Calculated properties

Cd3Zn3Se3TeS2 (space group Cm) / revPBE / formation energy -0.61 eV per atom
RuCuAl4 (space group I422), (100) surface, 8.9 Å film / vdW-DF-C09 / calculated band gap E_g 0.00 eV
MoRu (space group P-6m2), (11-20) surface, film thickness 9.6 Å / GGA-PBEsol / mean nearest-neighbour (NN) spacing 2.583 Å / film thickness (nucleus to nucleus) 7.956 Å / minimum distance between any two atoms 2.537 Å
BiSb3Se2Te4 (space group Pm) / PBE+D3(BJ) / lattice constant a 7.319 Å / cell length b 4.221 Å / lattice parameter c 10.06 Å / theoretical density 6.847 g cm⁻³ / mean nearest-neighbour (NN) spacing 2.948 Å / interaxial angle β in the conventional cell 104.0 °